r2SCAN+rVV10 predicts that the ligand transfer F* + SiHCl(CH3)2 → Cl* + SiHF(CH3)2, which hands Cl to a top Hf atom (originally bonded to 5 F and 3 O) on fluorinated monoclinic HfO2(-111) surface at a F coverage of 18.3 nm⁻² (1.31 nm² cell) (remark: the starting site has a lower form; the surface is metastable, as it has a lower form) has a Cl-Hf separation at the saddle point (bond formed in the reaction) of 2.64 angstrom, a Si-F separation at the saddle point (bond formed in the reaction) of 2.04 angstrom, an interatomic Si-Cl distance in the activated complex (bond cleaved by the reaction) of 2.67 angstrom, a F-Hf distance at the transition state, a bond that the reaction breaks, shorter of two of 2.27 angstrom, a F-Hf distance at the transition state, a bond that the reaction breaks, longer of two of 2.35 angstrom and a lower bound for the TS imaginary mode (magnitude) of 162 cm^-1.

r2SCAN+rVV10 gives the ligand transfer F* + SiHCl(CH3)2 → Cl* + SiHF(CH3)2, which hands Cl to the added Hf atom (originally bonded to 6 F) on HfF4(100) with one added HfF4 unit (1.52 nm² cell) a Cl-Hf separation at the saddle point (bond formed in the reaction) of 2.50 angstrom, a Si-F separation at the saddle point (bond formed in the reaction) of 1.96 angstrom, an interatomic Si-Cl distance in the activated complex (bond cleaved by the reaction) of 2.46 angstrom, an interatomic F-Hf distance in the activated complex (bond cleaved by the reaction) of 2.05 angstrom and a lower bound for the TS imaginary mode (magnitude) of 180 cm^-1.